First-principles data

Calculations on Sc3TiN2 (P63/mmc) (at 6 GPa) with LAK yield a DOS near E_F (about ±0.4 eV) of 0.575 states/eV per atom.